DFT results

an optimally tuned hybrid (PBE-based, with a spin-orbit correction) run on Cs2Sn2O3 (space group I213) finished: offset of the lowest direct gap above the band gap, calculated with the optimally tuned hybrid = 0.00 eV
an optimally tuned hybrid (PBE-based, with a spin-orbit correction) run on NaLuTe2 (space group R-3m) finished: offset of the lowest direct gap above the band gap, calculated with the optimally tuned hybrid = 1.29 eV
an optimally tuned hybrid (PBE-based, with a spin-orbit correction) run on orthorhombic lanthanum gallate finished: offset of the lowest direct gap above the band gap, calculated with the optimally tuned hybrid = 0.08 eV
an optimally tuned hybrid (PBE-based, with a spin-orbit correction) run on ordered Sr0.2Ca0.8O (space group R-3m) finished: offset of the lowest direct gap above the band gap, calculated with the optimally tuned hybrid = 0.36 eV
an optimally tuned hybrid (PBE-based, with a spin-orbit correction) run on Tl2MoO4 (thallium molybdate) (space group C2) finished: offset of the lowest direct gap above the band gap, calculated with the optimally tuned hybrid = 0.22 eV
an optimally tuned hybrid (PBE-based) run on β-lithium nitride (space group P63/mmc) finished: offset of the lowest direct gap above the band gap, calculated with the optimally tuned hybrid = 1.05 eV, tuned short-range Fock exchange fraction α = 22.7 %, spread of the WF selected for tuning = 1.62 Å²
an optimally tuned hybrid (PBE-based, with a spin-orbit correction) run on ZrSn3O8 (space group P2) finished: offset of the lowest direct gap above the band gap, calculated with the optimally tuned hybrid = 0.05 eV
an optimally tuned hybrid (PBE-based, with a spin-orbit correction) run on ZrBrCl (space group P-3m1) finished: offset of the lowest direct gap above the band gap, calculated with the optimally tuned hybrid = 0.71 eV